Calculated properties

- HfHg2I5Cl in P1: vdW-DF3-opt2 calculated electronic band gap 1.41 eV
- VKTe2 in P21/m: PBE largest site-resolved magnetic moment 1.99 μ_B, magnetic polarization J 0.20 T, energy of the lowest non-ferromagnetic order relative to the ferromagnetic state 1.1 meV per magnetic atom
- CrFe3O6 in Cc: r2SCAN+U E_form -1.81 eV/atom
- Sr4MnO5 in R-3m: r2SCAN average volume per atom 15.7 Å3/atom
- VMo2O6 in P42/mnm: r2SCAN magnetization M 0.00 Bohr magnetons per atom
- IrSi3P3 in Cm: r2SCAN theoretical density 5.25 g/cm^3, decomposition energy ΔE_d (compound minus competing phases) -106 meV/atom, cohesive energy (E_coh) 5.00 eV/atom
- NbNiTe2 in Pmna: PBE average volume per atom 24.5 Å3/atom
- WICl2 in Ama2: r2SCAN+U magnetization M 0.00 Bohr magnetons per atom